Computed values

crystal  space group  case  functional  remark  surface energy [J/m²]
Ba2PdSe(11-20)  R-3m  6.8 Å film  mBEEF  doubtful: it includes the strain energy of another functional's geometry  0.62